{"compound": "AuSH", "space_group": "P-1", "method": "r2SCAN+D3(BJ)", "mean atomic volume [Å3/atom]": 19.0}
{"compound": "PbSi3Sn4", "space_group": "R3m, rhombohedral", "method": "optB88-vdW", "mean atomic volume [Å3/atom]": 30.9}
{"compound": "AsGa5Sb4", "space_group": "I-4m2, tetragonal", "method": "PET-MAD-S 1.6 (machine-learned potential)", "mean atomic volume [Å3/atom]": 27.6}
{"compound": "AlGaHf4Ni4Sb2", "space_group": "I-4, tetragonal", "method": "DFT (PBEsol)", "mean atomic volume [Å3/atom]": 17.5}